OSiMe3- and OH-terminated amorphous SiO2 (2.1 and 2.1 per nm², respectively), surface C atom (bonded to 3 H, and to C of the adsorbate; 1.0 Å below the adsorbate-free surface's top heavy atom) beside reacted tBuCOOH (turned into C6H13O2 (with CH3 from the slab, on Si)), surface coverage 0.69 nm⁻² by r²SCAN+rVV10 (remark: one small patch, and a learned potential made the glass; the surface is metastable, as it has a lower form; other products may be lower) → internuclear distance of the carbon-hydrogen bond 1.09 angstrom, bond length from surface C to adsorbate C 1.52 angstrom